Task: estimate the HSE06+rVV10 on r²SCAN+rVV10 geometries result for one Na atom adsorbed on 2% biaxially tensile-strained free-standing pristine monolayer 1H-MoS2 (remark: the same calculation in r2SCAN+rVV10 missed its lab check).
Answer: binding energy at the most stable site, relative to the free atom (positive = bound) 1.83 eV and transition-state energy relative to the isolated atom, for passage through the sheet 4.71 eV

Task: estimate the ωB97X-D3(BJ) result for gaseous ZrBr4⁻ (doublet, anion of: zirconium tetrabromide).
Answer: vibrational zero-point energy 0.080 eV, min. harmonic vib. freq. 32 1/cm and maximum harmonic vibrational wavenumber 280 1/cm

Task: estimate the HSE result for yttrium-site ruthenium (RuY) in YAl3N4 (Cm, monoclinic) (ordered phase of the alloy) (remark: less sure for a partly filled d or f shell; the host's gap may be too narrow).
Answer: E(+/2+) - E_VBM 1.11 eV, E_CBM - E(+/2+) 2.63 eV, E(0/+) - E_VBM 2.14 eV, E_CBM - E(0/+) 1.60 eV, E(-/0) - E_VBM 3.13 eV and E_CBM - E(-/0) 0.61 eV

Task: estimate the B2GP-PLYP-D3(BJ)//ωB97X-D3(BJ) result for gaseous RuHCl2⁺ (triplet, cation of: dichlorohydridoruthenium).
Answer: electronic energy of the quintet relative to the triplet 0.31 eV

Q: What does LDA + Landauer transport give for the B20 CoSi(001) / about 10 Å of melt-quenched TaN / B20 CoSi(001) junction (min. energy over 3 small samples, stack read from bottom to top, orientation relationship: close-packed rows parallel) (remark: the same calculation in r2SCAN missed its lab check on sharp joins of pure metals; a learned potential made the glass; sensitive to the cell, as the crystal has few channels; its magnetic state is unsure)?
A: The specific resistance of the spin-up channel is 109 fΩ m² and the spin-down resistance-area product is 108 fΩ m².

Task: estimate the r²SCAN+rVV10 result for a full inhibitor layer of ethanol (bound by EtOH → C2H5O* + H*) on clean (001) surface of C54-type TiSi2 (lateral cell area 1.57 nm², 5.1 molecules per square nanometre) (remark: the slab has a lower form).
Answer: work function 3.39 eV

Q: What does HSE06//r²SCAN+rVV10 give for monoclinic ZrO2 with 5.3 S-for-O substitutions per nm² on its originally clean (-111) facet (1.33 nm² supercell)?
A: The vacuum level shift relative to the unmodified surface, referenced to the electrostatic potential deep in the slab is 1.41 eV.

Q: What does ωB97M-V//ωB97X-D3(BJ) give for the gas-phase dissociative ionization e⁻ + GaMe(NiPr2) → GaMe + NiPr2⁺ (rearranged) + 2 e⁻ (remark: not checked against measurements)?
A: The Eth (thermochemical, 0 K) is 6.51 eV.